First-principles data

HZO (Pc, monoclinic), C_O-La_Zr complex, polar orthorhombic phase, Hf and Zr in alternate (001) planes, charge 0, spin 1/2, on the O site with 1 Hf and 2 Zr at a mean 2.11 Å, about C1 symmetry, nucleus: O with 1 C at 1.44 Å, 2 Hf at 2.28 to 2.37 Å and 2 Zr at 2.37 to 2.38 Å, 1.44 Å from the atom with the most spin | PBEsol on HSE06 geometries | isotropic ¹⁷O HFCC: -3.62 MHz | ¹⁷O dipolar hyperfine coupling T (A∥ = a_iso + 2T): -15.0 MHz | ¹⁷O quadrupole coupling constant: -6.38 MHz | net unpaired spin inside the atomic Voronoi polyhedron: 0.096 electrons
α-cristobalite SiO2(101) with 4.9 single silanols per nm², band of the O-H stretch of weakly hydrogen-bonded OH bonded to Si (one mode per cell) at the reacting site after the step Hf-O-H* + SiMe3(NMe2) → Hf-O-SiMe3* + HNMe2 (earlier: HfCl4 binds at O-H and loses Cl as HCl, then H2O replaces the grafted group's Cl with OH, releasing HCl (three times)), 1.6 nm² cell | PBEsol (remark: another conformer than in r2SCAN+rVV10; the product may have lower forms) | average length of the stretching bonds: 0.986 Å
SiI3* dissociation to SiI2* and I* on NiSi(010) with mixed Ni/Si termination (indexed with b < a < c) | harmonic transition-state theory on r2SCAN+rVV10//rev-vdW-DF2 (remark: the same calculation in rev-vdW-DF2 missed its lab check on barriers) | log10 k_b (s⁻¹ per site, unit coverages) at 300 °C: 3.2
isolated Se atom on free-standing pristine single-layer 1H-MoS2 | transition-state theory on RPBE-D3(0) on r2SCAN+rVV10 geometries (remark: not checked against measurements; bonds of the sheet break open; the guest pulls one of the sheet's atoms from its place; the atom probably desorbs more easily than it passes; rough, by a factor of ten or more; no tunnelling) | lg(k_cross/s⁻¹) for the barrier through the sheet (from the landing site, 25 °C): -101.5 | lg(k_cross/s⁻¹) for the barrier through the sheet (from the landing site, 400 °C): -38.6
Si2Cl6/Si-terminated NiSi2(111) with an Ni precoverage of 15.6 nm⁻², 1.15 nm² cell | rev-vdW-DF2 | Bader charge on the adsorbate (net): -0.09 e | change in surface work function after adsorption: -0.75 eV | wavenumber of the stiffest harmonic adsorbate mode: 574 cm-1
o-hafnium oxide (Pca21, orthorhombic), Ti_Hf center, charge -2, spin 1, about C1 symmetry, nucleus: Hf with 7 O at 2.06 to 2.28 Å, 3.51 Å from the atom with the most spin | r2SCAN on HSE06 geometries (remark: hardly checked against measurements for such a metal; the electron may be partly the host's own; the isotropic part lacks core polarization) | ¹⁷⁷Hf isotropic hyperfine parameter a_iso: 2.54 MHz | ¹⁷⁷Hf dipolar HFC A_dip (A∥ = A_iso + 2A_dip): 0.13 MHz
the aqueous cleavage of the Ge-O bond of Ge(OH)3-OH by F⁻, 3 further explicit waters, etchant at 1 mol/L, associative path | DLPNO-CCSD(T)/CBS//B3LYP-D4 plus ωB97M-V/SMD solvation (remark: this method missed its lab check) | ΔG(separated reactants → intermediate adduct) at 25 °C: 21.5 kJ mol⁻¹ | G(TS2) − ΣG(isolated reactants) for Ge–O bond breaking with 2 H transfers at 25 °C: 77.6 kJ mol⁻¹ | product-complex free energy at 25 °C, referenced to the free reactants: 43.6 kJ mol⁻¹
beta-Ga2O3 (C2/m), Al on Ga's site next to Fe on Ga's site, charge +1, spin 2, on the Ga site with 6 O at a mean 2.00 Å and the Ga site with 6 O at a mean 2.00 Å, about C1 symmetry | HSE06 (remark: the ground state is unsure) | spin population summed over all Al atoms: 0.00 electrons | spin population summed over all Fe atoms: 3.65 electrons | spin population summed over all Ga atoms: 0.03 electrons | spin population summed over all O atoms: 0.32 electrons
As vacancy near the interface of Al2O3 on As-terminated GaAs(001), 0.7 Å into the GaAs from interface 1, the upper As-terminated (001) face of GaAs against Al2O3 | TASK (remark: one site in one model; includes a wider rearrangement of the stack; the defect moves or rebonds away from this site; the carrier is trapped on other atoms nearby; the same calculation in HSE06 missed its lab check) | E_t − E_v (-1/-2), GaAs: 1.48 eV
CHNH* → CNH* + H* on the Al-terminated NiAl(100) surface | harmonic transition-state theory on RPBE//rev-vdW-DF2 | log10(k_1/s⁻¹), forward step, T = 200 °C: -5.5 | log10(k_1/s⁻¹), forward step, T = 300 °C: -2.2 | log10(k_1/s⁻¹), forward step, T = 400 °C: 0.1 | log10 k_b (s⁻¹ per site, unit coverages) at 300 °C: 2.3
the reaction Rh(CH2CHCH2)2(CH2CHCH)* → Rh(CH2CHCH2)2* + CH2CHCH* on Rh(100) | harmonic transition-state theory on rev-vdW-DF2 (remark: this method missed its lab check on barriers; the path may not begin at the reactant's pose) | log10 k_b (s⁻¹ per site, unit coverages) at 300 °C: 8.2
missing aluminum atom near the interface of Al0.25Ga0.75N coherently grown on GaN(0001), 3.5 Å into the Al0.25Ga0.75N from interface 2, the N face, (000-1), of GaN against Al0.25Ga0.75N, at a site bonded to 4 N | HSE06 (remark: one site in one model; a metastable level; a broken-symmetry spin state; this method missed its lab check) | vertical CTL from q = +1 to q = 0 with respect to the GaN VBM: 1.02 eV | E_relax after vertical transition (+1 → 0): 0.36 eV | vertical CTL from q = 0 to q = +1 with respect to the GaN VBM: 0.31 eV | E_relax after vertical transition (0 → +1): 0.35 eV | configuration coordinate displacement ΔQ for the +1/0 transition: 1.6 amu^½ Å
substitutional zinc (Zn_Al) near the interface in an amorphous Al2O3-on-InGaZnO4 stack, both layers amorphous, 5.0 Å into the amorphous Al2O3 from interface 1, at a site bonded to 5 O | TASK (remark: one site in one model; shallow levels aren't counted) | thermodynamically stable charge state with E_F at the valence band maximum of amorphous InGaZnO4: 0.00 e | equilibrium defect charge in the n-type limit, E_F = E_C of amorphous InGaZnO4: -1 e
Ta at the Σ9 (114)[1-10] symmetric tilt grain boundary in fcc Cu, 0.92 solute atoms per nm² | PBEsol (remark: the same calculation in r2SCAN missed its lab check; a lower structure may exist) | solute segregation energy from its most stable site in bulk Cu to the most favourable segregation site (negative for exothermic segregation): -0.60 eV
metathesis reaction Ga(C2H5)3(g) + SiH3N(CH3)2(g) → Ga(N(CH3)2)(C2H5)2(g) + SiH3CH2CH3(g) | ωB97X-D3(BJ) | d(Ga-C) for the reacting bond of reactant 1: 1.98 Å | Mayer bond order of the first reactant's reacting gallium–carbon bond: 1.01 | Hirshfeld charge of Ga in the first reactant: 0.50 e | Si–N interatomic distance for the bond undergoing reaction in the second reactant: 1.72 Å | Mayer bond order in reactant 2 of the Si–N bond involved in the reaction: 1.11 | Hirshfeld partial charge on the Si atom of the second reactant: 0.34 e
gaseous SeH(NH2), name: amidohydridoselenium | binary-encounter-Bethe (BEB) theory on G0W0 levels//ωB97X-D3(BJ) (remark: this method missed its lab check) | total electron ionization (EI) cross-section maximum: 7.66 Å²
c-indium oxide, La_In center, C2-symmetric In site, charge +2 | r2SCAN (remark: rough, as an atom is too loosely held to be harmonic) | on-site force constant of La along the softest direction: 13.9 eV/Å² | middle eigenvalue of the on-site force-constant matrix of La: 17.4 eV/Å² | La self-force constant along the stiffest principal axis: 22.7 eV/Å²
adsorbate-free W (110) facet, O atom (bonded to C, and to W of the surface) of intact adsorbed benzaldehyde, coverage 0.88 per nm² | RPBE ΔSCF on r2SCAN+rVV10 geometries (remark: not checked against measurements) | core-level O 1s binding-energy shift (relative to O bonded to C in gaseous benzaldehyde, after adding the adsorbate-free surface's work function): -1.56 eV
monoclinic ZrO2 (P21/c), F on O's site next to Y on Zr's site, charge -1, spin 1/2, on the O site with 3 Zr at a mean 2.09 Å, about C1 symmetry, nucleus: Zr with 6 O at 2.09 to 2.30 Å and 1 F at 2.18 Å, with the most spin | HSE06 (remark: hardly checked against measurements for such a metal; much of the isotropic part may be the PAW potential's error; the isotropic part is numerically unsure by about 3 MHz; the orbital term is left out, and may be large; the isotropic part lacks core polarization) | ⁹¹Zr principal hyperfine coupling constant of smallest magnitude: 26.5 MHz | ⁹¹Zr principal hyperfine coupling constant of intermediate magnitude: 53.5 MHz | largest-magnitude principal value of the ⁹¹Zr hyperfine tensor: 65.4 MHz
alpha-alumina (R-3c, rhombohedral), C_Al-v_O complex, net spin 0 μB at charge +3 and 1 μB at charge +2, in a metastable form at charge +2 | r2SCAN (remark: it has rearranged away from the named sites; one charge is never the lowest (negative U); an unsure charge correction; such values missed their lab check) | FWHM at 0 K of the luminescence from electron capture by a centre of charge +3: 0.71 eV | PL band width W(0 K) for hole capture by the +2 state: 0.80 eV
RuO4 adsorbed on Ru(10-15) precovered with 8.9 NH per nm², 1.35 nm² cell | rev-vdW-DF2 (remark: this method missed its lab check on clean surfaces; the layer rearranges into a higher form than its reference, and a lower one may exist) | adsorption energy (negative values indicate binding): -4.45 eV
silicon carbide (F-43m, cubic), under a constant hydrostatic pressure of 8 GPa, in tension along [100], other stresses relaxed, stress and strain counted from the hydrostatic state | r2SCAN | d(Si–C) of the most stretched bond at tensile strain ε = 12.5%: 1.918 Å | d(Si–C) of the most stretched bond at tensile strain ε = 15%: 1.933 Å | d(Si–C) of the most stretched bond at tensile strain ε = 17.5%: 1.948 Å | d(Si–C) of the most stretched bond at tensile strain ε = 20%: 1.965 Å | d(Si–C) of the most stretched bond at tensile strain ε = 22.5%: 1.981 Å | d(Si–C) of the most stretched bond at tensile strain ε = 25%: 2.000 Å
beta-silicon nitride, O_N-Si_N complex, charge -1, spin 1/2, on the N site with 3 Si at a mean 1.74 Å and the N site with 3 Si at a mean 1.74 Å, about C1 symmetry, nucleus: N with 3 Si at 1.65 to 1.75 Å, 1.75 Å from the atom with the most spin | r2SCAN on HSE06 geometries | e²Qq/h (¹⁴N): -1.91 MHz | net unpaired spin inside the atomic Voronoi polyhedron: 0.038 electrons
hafnon (hafnium silicate), N_O-Si_Hf complex, charge 0, spin 1/2, about Cs symmetry, nucleus: O with 2 Si at 1.66 to 1.80 Å and 1 Hf at 2.48 Å, 2.64 Å from the atom with the most spin, mean of 2 alike | r2SCAN on HSE06 geometries | ¹⁷O quadrupole coupling constant: -5.69 MHz | net unpaired spin inside the atomic Voronoi polyhedron: 0.020 electrons
surface reaction Ir(CH2CHCH2)3_ads → Ir(CH2CHCH2)2(CH2CHCH)_ads + H_ads on Ir(211) with 2.2 × 10¹⁴ cm⁻² of preadsorbed CH2CHCH2, 1.82 nm² cell | rev-vdW-DF2 | length of the breaking C-H bond in the transition state: 1.56 Å | ν‡ (magnitude of the imaginary frequency, fixed slab): 757 cm-1 | net Bader charge of the adsorbate at the transition state: -0.43 e | zero-point vibrational energy correction to the forward reaction barrier: -0.11 eV
unsupported (010) nanosheet comprising 6 cationic layers of orthorhombic Pca21-ZrO2, polar axis c, 2×1 cell, bare, doped with 2 La for Zr and 1 O vacancy per 54 Å² cell, dopants in the outermost cation layer | r2SCAN+rVV10 (remark: not checked against measurements; includes a lasting rearrangement of the host) | mean change on doping in the bond vectors of cation layer 1, counted from the face near the dopants: 1.03 Å | mean change on doping in the bond vectors of cation layer 2, counted from the face near the dopants: 0.51 Å | mean change on doping in the bond vectors of cation layer 3, counted from the face near the dopants: 0.18 Å | mean change on doping in the bond vectors of cation layer 4, counted from the face near the dopants: 0.04 Å | mean change on doping in the bond vectors of cation layer 5, counted from the face near the dopants: 0.02 Å | mean change on doping in the bond vectors of cation layer 6, counted from the face near the dopants: 0.01 Å
Si(100)-2×1 surface saturated with H–Si–Si–NH2 dimers, all oriented the same way within a row, C atom (in C5H2F6O2; bonded to 3 F and C; one of 2 alike) of reacted hexafluoroacetylacetone (enol) (inserted into a surface Si-Si bond), coverage 0.85 per nm² | r2SCAN on r2SCAN+rVV10 geometries (remark: other products may be lower) | ground-state Bader charge of C: 1.84 e
InGaZnO4 (P2/m), Al on Zn's site next to interstitial O, with its cations ordered, net spin 0 μB at charge +1 and 1 μB at charge 0, in a metastable form at charge +1 | HSE06 (remark: a lower electronic state was found; one charge is never the lowest (negative U); one vibration describes it poorly; such values missed their lab check) | Huang-Rhys parameter for charge state +1, from the relaxed geometry of charge state 0: 67 | effective phonon energy ħΩ in charge state +1, along the +1/0 configuration coordinate: 37 meV | effective phonon energy ħΩ in charge state 0, along the +1/0 configuration coordinate: 35 meV
non-crystalline In–Ga–Zn oxide with [In]:[Ga]:[Zn] = 2:1:3, O atom (neighbours Zn at 1.86 Å (which has 3 O), In at 2.15 Å (6 O), In at 2.17 Å (6 O), In at 2.31 Å (5 O); 2.54 Å from the defect) at an O vacancy (charge 0; the missing O was bonded to 2 In, 1 Ga and 1 Zn; nearest metals Ga at 1.7 Å, In at 2.1 Å, In at 2.4 Å, Zn at 2.7 Å and Zn at 2.9 Å), 1 eV broadening, energy scale calibrated to ZnO's measured peak | LAK with a full core hole on r2SCAN geometries (remark: not checked against measurements; a learned potential made the glass; it may ionize in a larger cell) | O K-edge absorption cross section at the 1st of 3 peaks: 1.10 Mb | absolute height of the 2nd of 3 peaks in the oxygen K-edge absorption spectrum: 0.56 Mb | σ_peak (O K-edge XAS, peak 3 of 3): 0.58 Mb
a (110) superlattice of rock-salt MgO and ZnO, 1 and 1 cation planes in turn, stress-free, space group P4/mmm, pseudocubic axes a ≤ b | PBEsol on r2SCAN+rVV10 geometries (remark: this method missed its lab check) | optical dielectric constant along the a axis: 4.24 | relative permittivity at optical frequencies for E ∥ b: 4.24 | cc component of the high-frequency dielectric tensor ε_∞: 4.25
amorphous In-Ga-Zn oxide (In:Ga:Zn = 2:3:1), Ga atom (bonded to 4 O; 3.86 Å from the defect) at an O vacancy holding one H (charge -1; as H on metal; the missing O was bonded to 1 In and 2 Ga; nearest metals In at 1.8 Å, Ga at 1.8 Å, Ga at 2.4 Å, Zn at 2.8 Å and In at 2.9 Å) | r2SCAN (remark: not checked against measurements; a learned potential made the glass; metals trap two of the electrons, and in HSE06 such forms are almost never as stable as charge +1; without the cell's charged background, about 0.2 eV higher per unit of positive charge; with the core hole its sign may differ) | ΔE_B(Ga 1s, initial state) with respect to the pristine-film Ga average: 0.32 eV | initial-state ΔBE(Ga 1s) vs. the same atom without the defect: 0.02 eV